Simulation summary

When BeGeAs2 [I-42d] is calculated with py-sc-fermi, on r2SCAN's energies with HSE06's band edges (remark: perhaps far too low), the common logarithm of the number of conduction electrons per cubic centimetre at room temperature is 0.00.